Simulation summary

compound & symmetry & system & functional & remark & result \\
\hline
Ta2VO6 & P42/mnm & Hf substituting for V, 1 in 4 & mBEEF & not the ground state & net spin moment of the cell 11 μB; largest spin moment on one atom 2.500 μB \\
4H-silicon carbide & - & Be dopant on a Si site (site 1 of 2), substituted fraction x = 1/36 & r²SCAN & - & lattice constant a 3.074 Å; lattice constant c 10.09 Å; mean distance from the doped site to its 4 nearest neighbours 1.911 Å; change in volume per atom -0.143 % \\
Bi$_{5}$S$_{7}$ & #12 & neutral S-site vacancy (site 2 of 4), 36-atom supercell, S-rich conditions & PET-OMAD-S (machine-learned potential) & - & formation energy 1.25 eV \\
(101)-oriented CaCu$_{4}$Zn$_{4}$ surface & #87 & 15.1 Å thick film & HSE & doubtful: it includes the strain energy of another functional's geometry & surface energy 1.09 J/m² \\
MgPd$_{7}$Te$_{2}$ & #69 & - & r²SCAN & - & density of states within about 0.4 eV of the Fermi level 0.444 states/eV per atom \\
Ag$_{2}$GeSeTe$_{2}$ & #8 & - & r²SCAN & - & lattice constant a 7.534 Å; lattice constant b 13.25 Å; lattice constant c 7.069 Å \\
(001)-oriented SrLa$_{2}$SnO$_{6}$ surface & #14 & 12.0 Å thick film & N12-SX & - & calculated band gap 3.45 eV \\
ZnY$_{2}$GeN$_{4}$ & #42 & - & r²SCAN & - & median energy of the optical transitions 5.934 eV \\